* (100) BeCd3S4 surface [I-42m], 5.6-Å-thick slab: hybrid DFT (HSE06) ionization energy 6.31 eV
* Zr4TeS7 [Cm]: vdW-DF-cx calculated band gap 0.00 eV